the aqueous reaction HCl + Si(OH)3(OSiF3) → SiF3Cl + Si(OH)4 (undissociated molecules at 1 mol/L in pure water, no explicit solvent) was studied in PBE0-D3(BJ)/SMD//B3LYP-D4 (remark: checked against only a few measurements), where its Gibbs energy of reaction at 25 °C equals 27.8 kJ/mol.
Within harmonic transition-state theory on RPBE//rev-vdW-DF2, RhCl(CO)* dissociation to Rh(CO)* + Cl* on Si-terminated RhSi(011), a MnP-type structure indexed with b < a < c is found to have a log10 of the forward rate constant in s⁻¹ (200 °C) of 9.8, a log10 of the forward rate constant in s⁻¹ (300 °C) of 10.4, a log10 of the forward rate constant in s⁻¹ (400 °C) of 10.7 and a log10 of the backward rate constant in s⁻¹ (300 °C, per site at unit coverages) of 6.7.
Within HSE06 on r2SCAN geometries, an O atom (bonded to 2 In, 1 Ga and 1 Zn; 3.74 Å from the defect) at interstitial H (charge +1; as a hydroxyl; nearest metals In at 2.6 Å, Zn at 2.6 Å, In at 2.7 Å, In at 2.8 Å and Ga at 3.2 Å) in amorphous In-Ga-Zn oxide (In:Ga:Zn = 4:1:1) (remark: such values missed their lab check; a learned potential made the glass) is found to have a quadrupole coupling C_Q of ¹⁷O of 2.02 MHz.
Within one-shot HSE06 on r2SCAN+rVV10 orbitals and geometries, a substrate-free HfO2 film 5 cation layers thick, cut parallel to the (111) plane of the monoclinic P21/c crystal (after adsorption of 5 H2O per 49 Å² on each of the two surfaces) (remark: not checked against measurements) is found to have an energy relative to the bulk monoclinic (P21/c) phase and free H2O at 0 K of -85.6 meV per cation.
Within r2SCAN+rVV10, a surface Ru atom (bonded to 9 Ru, and to Si of the adsorbate; level with the adsorbate-free surface's top heavy atom; one of 3 alike) beside reacted SiBr4 (split into BrSi (on Ru) and 3 × Br (on Ru)) on adsorbate-free Ru(0001) (surface coverage 0.99 nm⁻²) (remark: other products may be lower) is found to have a shortest bond length Ru-Ru of 2.58 Å, a longest bond length Ru-Ru of 2.80 Å and a bond length Ru-Si (to the adsorbate) of 2.34 Å.
a free pair of neutral phosphorus and technetium atoms (lowest electronic state identified) was studied in scalar-relativistic r2SCAN, where its energy of the next electron configuration found above the lowest (0.3 Å apart) equals 0.99 eV, its energy of the next electron configuration found above the lowest (0.35 Å apart) equals 0.19 eV, its energy of the next electron configuration found above the lowest (0.4 Å apart) equals 0.15 eV, its energy of the next electron configuration found above the lowest (0.45 Å apart) equals 0.28 eV, its energy of the next electron configuration found above the lowest (0.5 Å apart) equals 0.04 eV and its energy of the next electron configuration found above the lowest (0.6 Å apart) equals 0.08 eV.
Within HISS, N on O's site in amorphous InGaZnO4 (cooled at 270 K/ps) (at an O site originally bonded to Ga at 1.84 Å, Zn at 2.05 Å, In at 2.14 Å, Zn at 2.18 Å) (remark: a learned potential made the glass; not checked against measurements, and a related check on crystals missed; one site in one model) is found to have a transition level below conduction band (+1/-1) of 1.71 eV and a transition level above valence band (+1/-1) of 1.54 eV.
the first-order saddle point on the gas-phase ligand-exchange pathway from VCl4 + Al(CH3)3 to V(CH3)Cl3 + Al(CH3)2Cl (on the S = 1/2 spin surface) was studied in ωB97X-D3(BJ), where its magnitude of the imaginary frequency equals 70 cm-1, its total Hirshfeld charge on the first reactant's atoms equals 0.21 e and its net spin population on the first reactant's atoms equals 0.99.
Within ωB97M-V/SMD//B3LYP-D4 with no outer waters, the aqueous conversion of [Ti(HPO4)(OH)3(H2O)2]⁻ (distorted octahedral, singlet, ligand bound by 1 phosphoryl O, protonated at phosphoryl O) to [Ti(HPO4)(OH)3]⁻ (trigonal bipyramidal, singlet, ligand bound by 2 phosphoryl O, protonated at phosphoryl O) (balanced by liquid water; ligand, in any protonation state: phosphate) (remark: not checked against measurements) is found to have a standard Gibbs energy change at 25 °C of -11.8 kJ/mol.
a parallel bilayer of CdI2-type ZnCl2 on H-MoTe2 midway between AbA BcA and AbA CaB stacking (sites lettered from the bottom, anions in capitals, strained to a common lattice) was studied in r2SCAN+rVV10 (remark: not checked against measurements), where its energy relative to AbA BcA stacking equals 14.44 meV per unit cell, its interlayer spacing between the facing atomic planes equals 3.540 Å and its electrostatic potential step (vacuum above minus below) equals 121.1 mV.
A Ga atom (neighbours O at 1.85, 1.85 and 1.85 Å; nearest metal Zn at 3.01 Å; 2.0 Å from the defect) with the most spin in its sphere at an O vacancy (charge +1; the missing O was bonded to 3 Ga; nearest metals Ga at 1.8 Å, Ga at 2.0 Å, Ga at 2.1 Å, Zn at 3.3 Å and Zn at 3.6 Å) in amorphous Ga-Zn oxide (Ga:Zn = 1:1) was studied in LAK on r2SCAN geometries (remark: not checked against measurements; a learned potential made the glass; the isotropic part lacks core polarization; this form is never the stable one in HSE06), where its isotropic ⁶⁹Ga hyperfine coupling equals 2143 MHz, its principal ⁶⁹Ga hyperfine value (smallest in size) equals 2066 MHz, its principal ⁶⁹Ga hyperfine value (middle in size) equals 2068 MHz and its principal ⁶⁹Ga hyperfine value (largest in size) equals 2294 MHz.
A C atom (in C2H6Al; bonded to 3 H and Al; C-Al 2.02 Å) of the adsorbed product of the step O-SiMe3* + Al2Me6 → O-Al2Me5* + SiMe4 (earlier: SiMe3(NMe2) binds at O-H and loses NMe2 as HNMe2) on hydroxylated α-Al2O3(0001) surface with 15.3 bridging OH groups per nm² (surface coverage 0.73 nm⁻²) was studied in r2SCAN ΔSCF on r2SCAN+rVV10 geometries (remark: its lab check passed, but had no case like this; the product may have lower forms), where its core-level C 1s binding energy (from the vacuum level of the adsorbate-free surface, calibrated to one measured line) equals 288.06 eV.
An O atom (in ClMoO2; bonded to Mo) of the adsorbed product of the step O-H* + MoO2Cl2 → O-MoO2Cl* + HCl on hydroxylated (0001) surface of wurtzite ZnO with 5.6 bridging OH groups per nm² (surface coverage 0.92 nm⁻²) was studied in r2SCAN on r2SCAN+rVV10 geometries (remark: the slab has an unscreened polarization field; the product may have lower forms), where its Bader charge of O (ground state) equals -0.82 e.
gaseous GeF4(OMe2)⁺ (doublet, in loosely held pieces, cation of: (dimethyl ether)tetrafluorogermanium) was studied in ωB97X-D3(BJ), where its zero-point energy equals 2.383 eV.
Within PBEsol (partly with r2SCAN force constants) + T-matrix and Boltzmann transport, substitutional Zr in Si (charge q = 0, with off-site relaxation of Zr, n_def = 1×10²⁰ cm⁻³) (remark: the same calculation in r2SCAN missed its lab check; from a small supercell, whose images affect the defect strongly) is found to have a lattice thermal conductivity at 300 K (free paths limited by boundaries to 20 nm) of 9.87 W/(m K), a lattice thermal conductivity at 300 K (free paths limited by boundaries to 100 nm) of 16.0 W/(m K) and a lattice thermal conductivity at 300 K (free paths limited by boundaries to 1000 nm) of 24.0 W/(m K).
Within RPBE, Re segregated at the Σ5 (210)[001] symmetric tilt grain boundary in bcc Mo (solute coverage of one atom per 0.89 nm²) (remark: only its sign in r2SCAN was checked against measurements) is found to have a Rice-Wang change in the work of separation per solute atom (negative if embrittling) (solute at its most stable site on either fracture surface) of 0.17 eV.